Computed values

According to r2SCAN+rVV10, CsBi3Se5 (#62) has a calculated least direct gap with spin-orbit coupling of 0.80 eV. At the r2SCAN shifted to the HSE06 gap level, RbDyMo2O8 (#164) (remark: 4f levels left out) shows an onset of direct absorption at 1 per μm of 5.63 eV, a calculated onset above band gap of 0.08 eV, an onset of direct absorption at 10 per μm of 5.76 eV, a direct absorption at 589 nm of 0.00 per μm and an efficiency of an ideal solar cell 0.5 μm thick by direct absorption of 0.0 %.